DFT results

| Formula | Space group | Theory | Volume [Å³/atom] |
|---|---|---|---|
| RhPSe | P213 | PET-OMAD-S (machine-learned potential) | 16.0 |